Simulation summary

Crystal, Space group, Method, E_form [eV atom⁻¹]
Ta₄Pd₄AgAu₃, C2, DFT (PBEsol), -0.3